| Compound | Symmetry | Functional | Result |
|---|---|---|---|
| Co2AsTe2 | P63/mmc | r2SCAN+rVV10 | n(Co 3d) per atom summed over filled states 8.0; E_F-referenced center of mass of the occupied Co 3d partial DOS -1.93 eV; n(As 4s) per atom summed over filled states 1.7; E_F-referenced center of mass of the occupied As 4s partial DOS -11.72 eV; n(As 4p) per atom summed over filled states 3.6; E_F-referenced center of mass of the occupied As 4p partial DOS -4.32 eV |
| IrNiTeO6 | P-31c, No. 163 | r2SCAN+U | n(Ni 3d) per atom summed over filled states 8.2; E_F-referenced center of mass of the occupied Ni 3d partial DOS -3.81 eV; n(Ir 5d) per atom summed over filled states 6.7; E_F-referenced center of mass of the occupied Ir 5d partial DOS -3.38 eV; n(Te 5s) per atom summed over filled states 0.8; E_F-referenced center of mass of the occupied Te 5s partial DOS -10.52 eV |
| SnF4 (tin(IV) fluoride) | I4/mmm, No. 139 | r2SCAN+rVV10 | n(Sn 5s) per atom summed over filled states 0.5; Sn 5s-band center vs. VBM (occupied states) -6.01 eV; n(Sn 5p) per atom summed over filled states 0.7; Sn 5p-band center vs. VBM (occupied states) -3.68 eV; n(F 2p) per atom summed over filled states 5.6; F 2p-band center vs. VBM (occupied states) -1.84 eV |
| Li4WO5 | P-1 | DFT (r2SCAN) | n(W 5d) per atom summed over filled states 3.1; W 5d-band center vs. VBM (occupied states) -4.15 eV; n(O 2p) per atom summed over filled states 5.1; O 2p-band center vs. VBM (occupied states) -2.02 eV |
| Bi2InPt7P2 | I4/mmm, No. 139 | DFT (r2SCAN) | n(Bi 6s) per atom summed over filled states 1.9; E_F-referenced center of mass of the occupied Bi 6s partial DOS -10.98 eV; n(Bi 6p) per atom summed over filled states 3.0; E_F-referenced center of mass of the occupied Bi 6p partial DOS -3.44 eV; n(P 3p) per atom summed over filled states 3.4; E_F-referenced center of mass of the occupied P 3p partial DOS -4.95 eV |
| ZnCo2MnC | P4/mmm, No. 123 | DFT (r2SCAN) | n(C 2p) per atom summed over filled states 3.6; E_F-referenced center of mass of the occupied C 2p partial DOS -5.50 eV |
| Y2CuZn | P4/mmm | DFT (r2SCAN) | n(Y 4d) per atom summed over filled states 2.4; E_F-referenced center of mass of the occupied Y 4d partial DOS -1.91 eV; n(Cu 3d) per atom summed over filled states 9.7; E_F-referenced center of mass of the occupied Cu 3d partial DOS -3.18 eV; n(Zn 3d) per atom summed over filled states 9.9; E_F-referenced center of mass of the occupied Zn 3d partial DOS -7.29 eV |
| Sr2K4SiP4 | Cc, No. 9 | r2SCAN+rVV10 | n(K 3p) per atom summed over filled states 6.0; K 3p-band center vs. VBM (occupied states) -14.34 eV; n(Si 3p) per atom summed over filled states 2.5; n(P 3p) per atom summed over filled states 4.6; P 3p-band center vs. VBM (occupied states) -1.17 eV |